Task: estimate the transition-state theory on rev-vdW-DF2//r2SCAN+rVV10 result for the reaction O-H* + Mn(iPr-amd)2 → O-Mn(iPr-amd)* + HiPr-amd (Mn(iPr-amd)2 = bis(N,N'-diisopropylacetamidinato)manganese) on a-SiO$_{2}$ (4.1 OH/nm²) (surface cell area 1.45 nm², p = 10 Pa) (remark: not checked against measurements; an upper limit; one patch of a glass that a learned potential made; the slab has a lower form).
Answer: Arrhenius activation energy for desorption of the gaseous product at 250 °C 1.57 eV and log10 of the desorption rate constant of the gaseous product in s⁻¹ at 250 °C 4.7

Task: estimate the transition-state theory on optB88-vdW//r2SCAN+rVV10 result for the reaction O-H* + HfCp(OMe)3 → O-Hf(C5H5)(OMe)2* + MeOH (HfCp(OMe)3 = (cyclopentadienyl)trimethoxohafnium) at a full inhibitor layer of aniline (bound by aniline + OH* → C6H6N* + H2O; 4.2 per nm²), less one molecule per cell, on a-HfO$_{2}$ (6.7 OH/nm²) (surface cell area 1.19 nm², p = 10 Pa) (remark: not checked against measurements; one patch of a glass that a learned potential made; with estimated vibrations).
Answer: Arrhenius activation energy for desorption of the gaseous product at 250 °C 0.48 eV and log10 of the desorption rate constant of the gaseous product in s⁻¹ at 250 °C 12.3

Q: What does transition-state theory on rev-vdW-DF2//r2SCAN+rVV10 give for the reaction N-H* + HfCl4 → N-HfCl3* + HCl at a full inhibitor layer of (3-aminopropyl)triethoxysilane (bound by APTES → SiC9H22NO3* + H*; 1.7 per nm²), less one molecule per cell, on amorphous Si3N4 with 4.3 NH2 and 4.3 NH per nm² (1.16 nm² cell, gas at 10 Pa) (remark: not checked against measurements; its edge-sharing tetrahedra may be unusually reactive; one patch of a glass that a learned potential made; the separated products may be too high; the slab has a lower form; with estimated vibrations)?
A: The Arrhenius activation energy for desorption of the gaseous product at 250 °C is 0.60 eV and the log10 of the desorption rate constant of the gaseous product in s⁻¹ at 250 °C is 10.0.